When electrons in SnTaF7 (P21/m) is calculated with r2SCAN with spin–orbit coupling (remark: The electrons are so heavy that they may hop rather than move in bands, which the calculation assumes), the maximum PF/τ at 300 K is 6.2 ×10¹⁰ W/(m K² s), the maximum PF/τ at 600 K is 9.1 ×10¹⁰ W/(m K² s) and the maximum PF/τ at 900 K is 8.7 ×10¹⁰ W/(m K² s).